[r²SCAN] MoSi2 in I4/mmm, free-standing 2.94 nm thick (110) film, 13 atomic layers, with 5.6 O atoms/nm² adsorbed in an ordered layer on the top face: relaxed interlayer spacing (layers 1 and 2 from the top) = 2.229 Å, relaxed interlayer spacing (layers 2 and 3 from the top) = 2.265 Å, relaxed interlayer spacing (layers 3 and 4 from the top) = 2.264 Å
[r²SCAN] TiSi₂ in Fddd, orthorhombic, isolated 1.24 nm thick (111) slab, shortest axis a, longest axis c, slab of 20 atomic planes terminated by Si on both sides, cut 0.28 Å above the next Si plane, top face carrying an ordered Cl layer at 4.4 atoms nm⁻²: relaxed interlayer spacing (layers 1 and 2 from the top) = 0.411 Å, relaxed interlayer spacing (layers 2 and 3 from the top) = 0.682 Å, relaxed interlayer spacing (layers 3 and 4 from the top) = 0.375 Å
[r²SCAN] VSi₂ in P6₂22, hexagonal, isolated 2.32 nm thick (0001) slab, number of atomic layers N = 11 (remark: magnetic here, unlike the bulk, perhaps spuriously): relaxed interlayer spacing (layers 1 and 2 from the top) = 2.123 Å, relaxed interlayer spacing (layers 2 and 3 from the top) = 2.111 Å, relaxed interlayer spacing (layers 3 and 4 from the top) = 2.109 Å
[r²SCAN] CuAl₂ in I4/mcm, tetragonal, isolated 1.1 nm thick (100) slab, 11 atomic layers, Al termination on both faces, as-cut d12 = 1.09 Å to the subsurface Al layer, ordered O overlayer on the top face, coverage 3.5 atoms nm⁻² (remark: partly reconstructed from the ideal cut): relaxed interlayer spacing (layers 1 and 2 from the top) = 1.022 Å, relaxed interlayer spacing (layers 2 and 3 from the top) = 1.148 Å, relaxed interlayer spacing (layers 3 and 4 from the top) = 1.026 Å